Pd3Si4 (C2/m)
functional: DFT-HSE06
density of states within about 0.4 eV of the Fermi level: 0.259 states/eV per atom